CoYbH₃ (Pm3̄m) | r²SCAN | electrons per atom (filled shells, H 1s) 1.1 | band centre from the valence band top (filled shells, H 1s) -6.69 eV